{"formula": "uncoated NiAl(110) substrate", "case": "ordered monolayer of the phosphonic acid C6H7O3P (R-PO(OH)2 → RPO3* + H2, R = phenyl), surface density 3.46 molecules per nm², 2 in each cell", "xc": "optB88-vdW on rev-vdW-DF2 geometries", "remark": "not checked against measurements; noisy by about 0.05 eV", "WF of the uncoated surface [eV]": 4.89}